Simulation summary

r²SCAN+rVV10 predicts that orthorhombic Pca2_1 Hf$_{0.5}$Zr$_{0.5}$O$_{2}$:Y (6.25% of cation sites) with compensating vacancies on 1.56% and additional uncompensated vacancies on 3.12% of the O sites (stress-free, one quasi-random Hf15Zr15Y2O61 cell, uniform polarization reversal with the polar and spacer layers swapping roles) (remark: an electronic state is unsure) has a volume per cation site (TS) of 33.69 Å³ and a calculated E$_{g}$ (at the transition state) of 1.23 eV. r²SCAN+rVV10 gives polar orthorhombic (Pca21) HfO2 with Ce on 12.5% of the cation sites (stress-free, one quasi-random Hf28Ce4O64 cell, lowest unconstrained path found for polarization reversal in 32 formula units) a volume per cation site (TS) of 34.06 Å³ and a calculated E$_{g}$ (at the transition state) of 2.45 eV. r²SCAN+rVV10 gives (Mg, Si)-codoped w-GaN with Mg on 16.7% and Si on 16.7% of cation sites ((0001) film at +2% biaxial strain, one quasi-random Ga32Mg8Si8N48 cell) a crystal volume per cation-sublattice site of 22.87 Å³, an axial ratio of 1.570, an average internal parameter u of 0.3832 and a mean in-plane stress (tensile positive) of 7.7 GPa. r²SCAN+rVV10 predicts that (Ca, Hf)-codoped w-GaN with Ca on 25% and Hf on 25% of cation sites (stress-free, one quasi-random Ga24Ca12Hf12N48 cell) has a crystal volume per cation-sublattice site of 27.23 Å³, an axial ratio of 1.531 and an average internal parameter u of 0.3942. r²SCAN+rVV10 gives oxygen-deficient tetragonal HfO$_{2}$ (P42/nmc), 1.56% of O sites vacant with no charge compensation (clamped to the polar phase's (001) plane at -2% biaxial strain, in its own lowest orientation, Hf32O63 cell) a crystal volume per cation-sublattice site of 32.70 Å³ and a mean in-plane stress (tensile positive) of -2.8 GPa. r²SCAN+rVV10 predicts that Pca2₁ HfO$_{2}$ with 3.12% Ba on cation sites, compensated by vacancies on 1.56% of O sites ((001) film at -1% biaxial strain, one quasi-random Hf31BaO63 cell, lowest unconstrained path found for polarization reversal in 32 formula units) has a volume per cation site (TS) of 33.02 Å³ and a calculated E$_{g}$ (at the transition state) of 4.53 eV. r²SCAN+rVV10 gives Pca2₁ HfO$_{2}$ with 3.12% Mg on cation sites, compensated by vacancies on 1.56% of O sites (stress-free, one quasi-random Hf31MgO63 cell, uniform polarization reversal through the tetragonal structure) a volume per cation site (TS) of 33.10 Å³ and a calculated E$_{g}$ (at the transition state) of 4.72 eV. r²SCAN+rVV10 predicts that Pca21-phase HfO$_{2}$ doped with 6.25% Al and 3.12% Ce (cation-site basis) and containing 1.56% compensating O vacancies (O-site basis) (stress-free, one quasi-random Hf29Al2CeO63 cell, lowest unconstrained path found for polarization reversal in 32 formula units) has a volume per cation site (TS) of 33.23 Å³ and a calculated E$_{g}$ (at the transition state) of 2.30 eV. r²SCAN+rVV10 predicts that Pca2₁ ZrO$_{2}$ with 3.12% Ca on cation sites, compensated by vacancies on 1.56% of O sites (clamped to the polar phase's (111) plane at +2% biaxial strain, in its own lowest orientation, one quasi-random Zr31CaO63 cell) has a crystal volume per cation-sublattice site of 34.81 Å³ and a mean in-plane stress (tensile positive) of 6.0 GPa. r²SCAN+rVV10 gives (Zn, Si)-codoped w-AlN with Zn on 16.7% and Si on 16.7% of cation sites (stress-free, one quasi-random Al32Zn8Si8N48 cell) a crystal volume per cation-sublattice site of 20.77 Å³, an axial ratio of 1.613 and an average internal parameter u of 0.3792. r²SCAN+rVV10 gives Pca2₁ HfO$_{2}$ with 3.12% Ca on cation sites, compensated by vacancies on 1.56% of O sites ((111) film at +1% biaxial strain, one quasi-random Hf31CaO63 cell, uniform polarization reversal through the tetragonal structure) (remark: the tetragonal structure is no minimum here, so the path may pass by others) a volume per cation site (TS) of 33.39 Å³ and a calculated E$_{g}$ (at the transition state) of 4.56 eV. r²SCAN+rVV10 gives orthorhombic antipolar HfO$_{2}$ (space group No. 61, Pbca) containing magnesium on 9.38% of its cation sites and charge-balancing oxygen vacancies on 4.69% of its O sites (stress-free, one quasi-random Hf29Mg3O61 cell) a crystal volume per cation-sublattice site of 32.88 Å³.